Formula & Symmetry & Functional & Result \\
\hline
Ca2Au3Bi & Pmm2 & r²SCAN & unscreened intraband plasma energy 4.98 eV; minimum unscreened ħω_p over polarizations 4.37 eV; energy of the lowest-lying plasmon 2.10 eV; above-plasmon transparency window width 0.00 eV; plasmonic quality factor −ε_1/ε_2 at 633 nm 0.15; solar absorptivity of the opaque material 43 % \\
Ta2Ni2Ir & P4/mbm & r²SCAN & absorptive part of the interband relative permittivity at 3 eV 27; absorptive part of the interband relative permittivity at 5 eV 13 \\
TiTaGaC & P-6m2 & r²SCAN & avg. Bader vol. (Ti) 9.6 Å3; avg. Bader vol. (Ta) 13.8 Å3; avg. Bader vol. (Ga) 20.0 Å3; avg. Bader vol. (C) 11.9 Å3 \\
Ag2S (silver sulfide) & P4/nmm & r²SCAN & mean net atomic charge of Ag from Bader analysis 0.33 e; mean net atomic charge of S from Bader analysis -0.66 e \\
Cu2GaSe2S & Cc & r²SCAN & ω_p 2.66 eV; Fermi velocity v_F (rms) 3.43 ×10⁵ m/s; ρλ 25.7 ×10⁻¹⁶ Ω m²; lowest Drude plasma frequency 2.39 eV; maximum plasma frequency 3.07 eV; ρλ product along the best axis 19.2 ×10⁻¹⁶ Ω m² \\
NaGaH4 (sodium gallium hydride) & Cmcm & r²SCAN & bulk/shear modulus ratio 1.80; longitudinal wave velocity 3.64 km/s; transverse acoustic velocity 2.06 km/s; average sound speed v_avg 2.29 km/s; Debye temp. 290 K; minimum lattice thermal conductivity 0.78 W m⁻¹ K⁻¹ \\
MgNi3Al9 & C2/m & r²SCAN & E_f -0.3 eV per atom \\
Ca2Ir2Al & C2/c & r²SCAN & bulk modulus B 93 GPa \\